DFT results

Formula & Symmetry & Functional & Result \\
\hline
MnSb4O12 & P1 & r²SCAN+U & stiffness coefficient c$_{24}$ -16.9 GPa; stiffness coefficient c$_{25}$ 1.4 GPa; stiffness coefficient c$_{26}$ 13.4 GPa; stiffness coefficient c$_{34}$ -21.7 GPa; stiffness coefficient c$_{35}$ -1.0 GPa; stiffness coefficient c$_{36}$ -11.8 GPa \\
monoclinic C$_{6}$H$_{18}$F$_{4}$GeP$_{2}$ & P2$_{1}$/c & hybrid DFT (HSE06) & calculated direct band gap 6.96 eV; calculated band gap with SOC 6.85 eV \\
trigonal CsFe$_{3}$(SeO$_{3}$)$_{2}$F$_{6}$ & P$\bar{3}$m1 & r²SCAN+U & ⟨V$_{Bader}$⟩(Cs) 36.7 Å3; ⟨V$_{Bader}$⟩(Fe) 7.4 Å3; ⟨V$_{Bader}$⟩(Se) 15.3 Å3; ⟨V$_{Bader}$⟩(O) 16.0 Å3; ⟨V$_{Bader}$⟩(F) 14.4 Å3 \\
orthorhombic HfFeH$_{3}$ & Cmcm & DFT (r2SCAN) & hafnium 5d occupation number per atom 3.1; occupied Hf 5d band center relative to the valence band maximum -3.69 eV; iron 3d occupation number per atom 7.0; occupied Fe 3d band center relative to the valence band maximum -1.58 eV; hydrogen 1s occupation number per atom 1.2; occupied H 1s band center relative to the valence band maximum -6.60 eV \\